Simulation summary

According to mBEEF, the (110) face of monoclinic Au3In2Bi2 [C2/m] (12.2 Å film) (remark: doubtful: it includes the strain energy of another functional's geometry) has a γ_surf of 0.31 J/m^2.

At the HSE03 level, the (10-10) surface of Mg5Bi [R32] (6.4 Å film) (remark: doubtful: it includes the strain energy of another functional's geometry) shows a γ_surf of 0.54 J/m^2.